Simulation summary

Si diffusion along the Σ13 (31-40)[0001] symmetric tilt grain boundary in hcp Ru by r²SCAN (remark: this method missed its lab check) => activation energy including any defect formation (along [0001]) 2.70 eV, activation energy including any defect formation (along [5-720]) 3.45 eV, activation energy in the easiest direction minus the bulk's -1.62 eV, activation energy in the easiest direction minus the bulk's, plus the segregation energy -3.07 eV
Zn bulk diffusion in Mo (bcc) by GGA-PBEsol (remark: the same calculation in r2SCAN missed its lab check) => activation energy including any defect formation 4.18 eV
lattice diffusion of Ni in Rh by r²SCAN (remark: this method missed its lab check) => activation energy including any defect formation 3.44 eV
zirconium diffusion in bulk face-centered cubic copper by RPBE (remark: the same calculation in r2SCAN missed its lab check) => activation energy including any defect formation 1.38 eV